Computed values

[DFT-PBEsol] IrGaSi (No. 216): energy of formation = -0.4 eV per atom
[DFT-r2SCAN] LaRhGe2 (Cmcm): energy of formation = -0.9 eV per atom
[r2SCAN+rVV10] CsRbI3 (Cmmm): energy of formation = -1.3 eV per atom
[r2SCAN+rVV10] CaTl5PbH (No. 129): energy of formation = -0.2 eV per atom
[r2SCAN+rVV10] NaAu3S2 (No. 66): energy of formation = -0.3 eV per atom
[r2SCAN+rVV10] Sr2CaICl5 (No. 29): energy of formation = -2.7 eV per atom
[DFT-r2SCAN] MgZnGa6 (Fm-3m): energy of formation = 0.0 eV per atom
[DFT-r2SCAN] ScFeCoSi2 (No. 119): energy of formation = -0.6 eV per atom
[DFT-r2SCAN] ErCd2In (No. 63): energy of formation = -0.4 eV per atom
[r2SCAN+rVV10] NbBi4 (P4/mcc): energy of formation = 0.0 eV per atom
[r2SCAN+rVV10] MnCl3 (No. 144): energy of formation = -1.4 eV per atom
[DFT-HSE06] Rb4LiBiSe (No. 160): energy of formation = -0.7 eV per atom
[DFT-r2SCAN] ScP3O9 (No. 155): energy of formation = -2.6 eV per atom
[r2SCAN+rVV10] PbCl2 (No. 164): energy of formation = -1.4 eV per atom [experiment: PbCl2 (C23, Pnma): formation enthalpy = -359.1 kJ/mol (298 K)]
[r2SCAN+rVV10] BaMgSnSe4 (I-4): energy of formation = -1.3 eV per atom
[DFT-r2SCAN] BaMg2S3 (No. 36): energy of formation = -1.9 eV per atom